antifluorite Na2S in Fm-3m, -1% biaxial strain in the (001) plane by DFT-PBEsol → longitudinal sound speed in the polycrystalline material 5.430 km/s, S-wave velocity of the polycrystalline material 3.122 km/s, ΘD (elastic) 365.5 K
L12 YPt3 in Pm-3m by PET-OMAD-S (machine-learned potential) → longitudinal sound speed in the polycrystalline material 4.102 km/s, S-wave velocity of the polycrystalline material 2.157 km/s, ΘD (elastic) 280.7 K
B1 AgBr by DFT-PBEsol → longitudinal sound speed in the polycrystalline material 3.119 km/s, S-wave velocity of the polycrystalline material 1.238 km/s, ΘD (elastic) 147.3 K; vs experiment: longitudinal speed of sound 3.06 km/s (low temperature, LA phonon velocity near zone centre), Debye temperature 140 K (calorimetric)
B2 ZrRu in Pm-3m by PET-OMAD-S (machine-learned potential) → longitudinal sound speed in the polycrystalline material 5.500 km/s, S-wave velocity of the polycrystalline material 2.854 km/s, ΘD (elastic) 371.0 K
GeC7 in P-43m by DFT-PBEsol → longitudinal sound speed in the polycrystalline material 12.89 km/s, S-wave velocity of the polycrystalline material 8.360 km/s, ΘD (elastic) 1422 K
epsilon-FeSi, at p = 8 GPa by DFT-PBEsol → longitudinal sound speed in the polycrystalline material 8.636 km/s, S-wave velocity of the polycrystalline material 4.998 km/s, ΘD (elastic) 757.4 K; vs experiment: FeSi (B20, P213) at ambient pressure: Debye temperature 680 K (from elastic constants)
wurtzite AlN in P63mc, +1.5% uniaxial strain along [11-20] by DFT-PBEsol → longitudinal sound speed in the polycrystalline material 10.47 km/s, S-wave velocity of the polycrystalline material 6.060 km/s, ΘD (elastic) 913.0 K; vs experiment: unstrained AlN (P63mc): longitudinal speed of sound 11 km/s, transverse speed of sound 6.27 km/s (ceramic, hot pressed, 1% porosity); unstrained AlN (wurtzite, P63mc): Debye temperature 1150 K
cubic AlSb by DFT-PBE → longitudinal sound speed in the polycrystalline material 4.644 km/s, S-wave velocity of the polycrystalline material 2.658 km/s, ΘD (elastic) 282.1 K; vs experiment: longitudinal speed of sound 4.91 km/s, transverse speed of sound 2.84 km/s, Debye temperature 292 K
Ag3Pt in Pm-3m by DFT-PBEsol → longitudinal sound speed in the polycrystalline material 3.934 km/s, S-wave velocity of the polycrystalline material 1.742 km/s, ΘD (elastic) 231.9 K
CsCl-type OsSi by PET-OMAD-S (machine-learned potential) → longitudinal sound speed in the polycrystalline material 5.699 km/s, S-wave velocity of the polycrystalline material 3.066 km/s, ΘD (elastic) 437.5 K
Al6P5N in P31m by PET-OMAD-S (machine-learned potential) → longitudinal sound speed in the polycrystalline material 7.769 km/s, S-wave velocity of the polycrystalline material 4.128 km/s, ΘD (elastic) 521.0 K
Lu3InC in Pm-3m by PET-OMAD-S (machine-learned potential) → longitudinal sound speed in the polycrystalline material 4.137 km/s, S-wave velocity of the polycrystalline material 2.525 km/s, ΘD (elastic) 300.6 K